First-principles data

monoclinic hafnia, Ba_Hf–Sn_Hf complex by HSE06 (remark: the host may rearrange around Ba_Hf–Sn_Hf(+1); a lower state of Ba_Hf–Sn_Hf(+1) may be missing; shallow levels aren't counted) → highest stable charge state q_max 1 e